First-principles data

gallium nitride, sulfur replacing nitrogen complexed with manganese replacing gallium (SN–MnGa), charge +1, spin 2, about Cs symmetry, nucleus: Ga with 4 N at 1.93 to 1.96 Å, 3.28 Å from the atom with the most spin, mean of 2 alike / DD-PBE0 on HSE06 geometries / ⁶⁹Ga quadrupole coupling constant: -5.92 MHz / net spin within the atom's Voronoi cell: 0.011 electrons
β-Ga2O3 (C2/m), C on O's site next to Zn on Ga's site, charge 0, spin 1/2, on the Ga site with 4 O at a mean 1.84 Å and the O site with 3 Ga at a mean 1.87 Å, about C1 symmetry, nucleus: Ga with 3 O at 1.84 to 1.88 Å and 1 C at 1.99 Å, 1.99 Å from the atom with the most spin / r2SCAN on HSE06 geometries / ⁶⁹Ga quadrupole coupling constant: -32.2 MHz / net spin within the atom's Voronoi cell: 0.017 electrons